Computed values

An In atom (neighbours O at 2.06, 2.12, 2.12, 2.13 and 2.21 Å; H at 2.14 Å; nearest metal Zn at 3.03 Å; 2.14 Å from the defect) at an O vacancy holding two H (charge +1; as two H on metals; the missing O was bonded to 2 In and 2 Zn; nearest metals In at 2.0 Å, In at 2.2 Å, Zn at 2.2 Å, Zn at 2.3 Å and Ga at 3.4 Å) in InGaZnO4 in a low-density amorphous state at 5.24 g/cm³ was studied in r2SCAN (remark: a learned potential made the glass; this form is never the stable one in HSE06), where its s-projected atomic spin population (PAW sphere) equals -0.002 electrons, its p spin population ρ_p inside the atom's PAW sphere equals -0.002 electrons and its d-orbital spin population in the atom's PAW sphere equals 0.000 electrons.